Simulation summary

* the aqueous cleavage of the Al-N bond of AlCl2(H2O)-NH2 (a cluster model of AlN) by acid hydrolysis with H3O⁺, 3 further explicit waters, etchant at 1 mol/L, hydrolysis: DLPNO-CCSD(T)/CBS//B3LYP-D4 plus ωB97M-V/SMD solvation (remark: this method missed its lab check; includes the metal's uptake of water; the metal may hold too few waters) reactant-complex free energy at 25 °C, referenced to the free reactants -18.8 kJ mol⁻¹, relative free energy of the transition state with respect to the separated reactants, Al-N scission and H transfer at 25 °C 41.5 kJ mol⁻¹, Gibbs free energy of the product complex relative to the separated reactants at 25 °C -14.1 kJ mol⁻¹
* the aqueous cleavage of the Si-O bond of SiF3-OZr(OH)3 (a cluster model of a silicate of Zr) by OH⁻, 3 further explicit waters, etchant at 1 mol/L, associative path: ωB97M-V/C-PCM//B3LYP-D4 (remark: this method missed its lab check; includes the metal's uptake of water; the metal may hold too few waters; forms with a further bridge, which can be much lower, were left out) reactant-complex free energy at 25 °C, referenced to the free reactants -112.8 kJ mol⁻¹, Gibbs free energy of the first transition state (Si-O bond formation and H transfer) relative to the separated reactants at 25 °C -88.3 kJ mol⁻¹, free-energy difference at 25 °C (first intermediate, an adduct, minus separated reactants) -129.0 kJ mol⁻¹, free energy of the second transition state (2 hydrogen transfers) with respect to the isolated reactants at 25 °C -84.2 kJ mol⁻¹, Gibbs energy ΔG of the 2nd intermediate (addition complex) relative to the infinitely separated reactants at 25 °C -104.3 kJ mol⁻¹, Gibbs energy at 25 °C of the third activated complex (formation of the Si–O bond and transfer of hydrogen) taking the separated reactants as zero -83.0 kJ mol⁻¹
* aqueous cleavage of the Zn-O bond of Zn(OH)(H2O)2-OGa(OH)2(H2O) (a cluster model of an oxide of In, Ga, Zn or Sn, such as IGZO or ITO) by HF with H3O⁺, microsolvated by 3 additional H2O, c(preassociated etchant) = 1 mol/L, entering ligand first adds to the metal center: LC-ωPBE-D3(BJ)/SMD//B3LYP-D4 (remark: this method missed its lab check; includes the metal's uptake of water; the metal may hold too few waters; forms with a further bridge, which can be much lower, were left out) reactant-complex free energy at 25 °C, referenced to the free reactants -76.4 kJ mol⁻¹, G(TS1) − G(separated reactants) for Zn–F formation at 25 °C -44.6 kJ mol⁻¹, Gibbs free energy change from the separated reactants to the bond-intact intermediate bearing a new non-water ligand on the metal center at 25 °C -68.0 kJ mol⁻¹
* Si(CH₂SiH₃)(OH)₂–NHSiH₃ + H2O (aqueous Si–N cleavage assisted by NH₃, SiCN cluster model), 1 M etchant, 3 more waters treated explicitly, associative channel: LC-ωPBE-D3(BJ)/SMD//B3LYP-D4 (remark: this method missed its lab check) reactant-complex free energy at 25 °C, referenced to the free reactants 17.5 kJ mol⁻¹, Gibbs free energy of the first transition state (Si-O bond formation and H transfer) relative to the separated reactants at 25 °C 64.1 kJ mol⁻¹, free-energy difference at 25 °C (first intermediate, an adduct, minus separated reactants) 60.1 kJ mol⁻¹, relative free energy of the second transition structure (H transfer) at 25 °C, with the sum of the isolated reactants set to zero 72.1 kJ mol⁻¹, Gibbs energy ΔG of the 2nd intermediate (addition complex) relative to the infinitely separated reactants at 25 °C 35.6 kJ mol⁻¹, Gibbs free energy of the product complex relative to the separated reactants at 25 °C -14.1 kJ mol⁻¹
* the aqueous cleavage of the Si-Ge bond of Si(GeH3)(OH)2-GeH3 (a cluster model of SiGe) by HF, 2 further explicit waters, etchant at 1 mol/L, associative path: ωB97M-V/C-PCM//B3LYP-D4 (remark: this method missed its lab check) reactant-complex free energy at 25 °C, referenced to the free reactants 23.2 kJ mol⁻¹, relative Gibbs free energy of TS1 (Si-F bond forming and 2 H transfers, 25 °C, separated reactants set to zero) 69.5 kJ mol⁻¹, free-energy difference at 25 °C (first intermediate, an adduct, minus separated reactants) 59.4 kJ mol⁻¹, Gibbs free energy of TS2 (Si–Ge bond cleavage) relative to the separated reactants at 25 °C 75.4 kJ mol⁻¹, ΔG(IM2) relative to isolated reactants (bond cleaved, new group on central atom, T = 25 °C) 68.1 kJ mol⁻¹, Gibbs free energy of the product complex relative to the separated reactants at 25 °C -94.5 kJ mol⁻¹
* aqueous cleavage of the Sn-O bond of Sn(CH3)(OH)2-OSn(OH)2CH3 (a cluster model of a tin-oxo resist) by H2O2 (keeping its O-O bond), 1 M etchant, 3 more waters treated explicitly, bond from the metal to the incoming group forms first: ωB97M-V/SMD//B3LYP-D4 (remark: this method missed its lab check; includes the metal's uptake of water; the metal may hold too few waters; forms with a further bridge, which can be much lower, were left out) reactant-complex free energy at 25 °C, referenced to the free reactants -13.5 kJ mol⁻¹, G(TS1) − G(separated reactants) for Sn–O formation at 25 °C -3.7 kJ mol⁻¹, free-energy difference at 25 °C (first intermediate, with the bond intact and a non-water entering group attached to the metal, minus separated reactants) -12.2 kJ mol⁻¹, relative free energy of the second transition structure (H transfer) at 25 °C, with the sum of the isolated reactants set to zero -4.0 kJ mol⁻¹, Gibbs free energy of the second intermediate (bond intact, new non-water ligand on the metal) relative to the separated reactants at 25 °C -12.2 kJ mol⁻¹, ΔG(TS3, Sn–O cleavage) vs. separated reactants at 25 °C 0.0 kJ mol⁻¹
* the aqueous cleavage of the Si-O bond of SiF3-OZr(OH)3 (a cluster model of a silicate of Zr) by F⁻, 3 further explicit waters, etchant at 1 mol/L, associative path: LC-ωPBE-D3(BJ)/SMD//B3LYP-D4 (remark: this method missed its lab check; includes the metal's uptake of water; the metal may hold too few waters; forms with a further bridge, which can be much lower, were left out) reactant-complex free energy at 25 °C, referenced to the free reactants -21.6 kJ mol⁻¹, G(TS1) − G(separated reactants) for Si–F formation at 25 °C -17.0 kJ mol⁻¹, free-energy difference at 25 °C (first intermediate, an adduct, minus separated reactants) -38.0 kJ mol⁻¹, free energy of the second transition state (2 hydrogen transfers) with respect to the isolated reactants at 25 °C -6.8 kJ mol⁻¹, Gibbs energy ΔG of the 2nd intermediate (addition complex) relative to the infinitely separated reactants at 25 °C -21.5 kJ mol⁻¹, Gibbs energy at 25 °C of the third activated complex (formation of the Si–O bond and transfer of hydrogen) taking the separated reactants as zero -1.7 kJ mol⁻¹
* the aqueous cleavage of the Si-N bond of SiF2-NH in the ring SiF2NH(SiH2NH)3 (a cluster model of silicon nitride) by water, 3 further explicit waters, in pure water, associative path: ωB97M-V/SMD//B3LYP-D4 (remark: this method missed its lab check) reactant-complex free energy at 25 °C, referenced to the free reactants 24.2 kJ mol⁻¹, G(TS1) − G(separated reactants) for Si–O formation at 25 °C 38.8 kJ mol⁻¹, free-energy difference at 25 °C (first intermediate, an adduct, minus separated reactants) 21.7 kJ mol⁻¹, relative free energy of the second transition structure (H transfer) at 25 °C, with the sum of the isolated reactants set to zero 37.8 kJ mol⁻¹, Gibbs energy ΔG of the 2nd intermediate (addition complex) relative to the infinitely separated reactants at 25 °C 17.5 kJ mol⁻¹, ΔG(separated reactants → H-transfer TS3) at 25 °C 30.4 kJ mol⁻¹